{"compound": "YAuS2", "space_group": "#166", "method": "r2SCAN+rVV10", "electron band mass [mₑ]": 0.61}
{"compound": "SrMg2Pd", "space_group": "#63", "method": "DFT-r2SCAN", "E_f [eV/atom]": -0.45}